[r2SCAN+SOC] Rh4CuAl5 (space group P4/mmm) (remark: doubtful: it includes the strain energy of another functional's geometry): enthalpy of formation = -0.98 eV/atom
[DFT-PBEsol] CrNi5 (10-10) (space group P-62m), 11.0 Å thick layer: surface energy per unit area = 2.83 J/m2
[DFT-PBEsol] BiO2 (space group P-1), Cr on the Bi site (6-fold site), substituted fraction x = 1/12: total magnetization of the cell = 1 Bohr magnetons, maximum site-projected spin moment = 0.686 Bohr magnetons
[PBEsol+SOC] NdCuSi (11-20) (space group P63/mmc), 4.1 Å thick layer: electronic DOS in a window of about ±0.2 eV centered on the Fermi energy = 2.034 states/eV per atom, maximum site-projected spin moment = 3.012 Bohr magnetons, maximum absolute local orbital moment = 2.073 Bohr magnetons
[DFT-PBEsol] GdCu5 (space group F-43m), Mn on the Cu site (6-fold site), substituted fraction x = 1/20: electronic DOS in a window of about ±0.4 eV centered on the Fermi energy = 0.497 states/eV per atom, spin polarisation of the electronic states near the Fermi level = -12.08 %, total magnetization of the cell = 31.74 Bohr magnetons, maximum site-projected spin moment = 6.811 Bohr magnetons
[DFT (LDA)] spinel CuCr2Se4: net magnetization = 0.72 μB per atom; vs observed: saturation moment per atom = 0.706 μB (normal spinel)
[DFT-PBEsol] Mn4CuS8 (0 0 1) (space group F-43m), 13.8 Å thick layer (remark: not the ground state; doubtful): electronic DOS in a window of about ±0.2 eV centered on the Fermi energy = 0.432 states/eV per atom, spin polarisation of the electronic states near the Fermi level = 13.92 %, maximum site-projected spin moment = 1.925 Bohr magnetons
[vdW-DF2] LaO2 (0 1 0) (space group P-1), 12.7 Å thick layer (remark: doubtful: it includes the strain energy of another functional's geometry): surface energy per unit area = 0.84 J/m2
[SevenNet-0 (machine-learned potential)] A15 Cr3Ir, Ag on the Ir site, substituted fraction x = 1/8: substitutional energy = 2.03 eV
[DFT-HSE06] InAl2P3 (space group R3), Pb substituting for Al (site 1 of 2), 1 in 16: substitutional energy = 2.94 eV
[DFT-HSE06] Ag5Sn2 (space group P-1), Zn on the Ag site (next to 8 Ag and 4 Sn), substituted fraction x = 1/20: substitutional energy = 0.11 eV
[HLE17] Ga2BN3 (1 0 0) (space group Imm2), 7.4 Å thick layer: electron affinity χ = 4.33 eV
[DFT-HSE06] ZrNi2Si, (10-10)-oriented film, thickness t ≈ 10 Å (ordered-cell indices), Pt substitution at the outermost Ni sites: WF = 3.94 eV
[DFT-HSE06] Ti6CBi2 (1 0 1) (space group I4/mmm), 9.7 Å thick layer: electronic DOS in a window of about ±0.2 eV centered on the Fermi energy = 0.802 states/eV per atom
[DFT-PBEsol] Ga3Al2PSb4 (11-20) (space group R3m), 6.4 Å thick layer: surface energy per unit area = 0.60 J/m2
[r2SCAN+D3(BJ)] Mo2Re2S5Te2Se (space group Pm): calculated energy band gap = 0.00 eV
[DFT-PBEsol] Zr5In (space group Cmmm): lowest zone-centre optic mode frequency (negative when imaginary) = 94.88 cm⁻¹
[DFT (LDA)] VCu3O6 (1 0 0) (space group Cmc21), 7.9 Å thick layer: net magnetization = 0.09 μB per atom
[DFT-r2SCAN] Ca5Ir3O12 (space group P-62m), Cd on the Ca site (6-fold site), substituted fraction x = 1/10: substitutional energy = 4.62 eV
[PET-OMat-S (machine-learned potential)] SrZnF5 (space group C2/c), K substituting for Sr, 1 in 4: substitutional energy = 6.42 eV
[WC] Y2CF2 (11-20) (space group P-3m1), 5.4 Å thick layer: valence band maximum below the vacuum level = 2.42 eV
[DFT-r2SCAN] NbAu2 (space group P6/mmm), In substituting for Au, 1 in 18: electronic DOS in a window of about ±0.4 eV centered on the Fermi energy = 0.519 states/eV per atom
[r2SCAN+D3(BJ)] ThSe2Cl2 (space group C2/m): a-axis length = 6.948 Å, unit-cell edge length b = 13.35 Å, lattice parameter c = 6.839 Å
[DFT-r2SCAN] KAlSTe (space group I212121): bulk modulus B0 = 27 GPa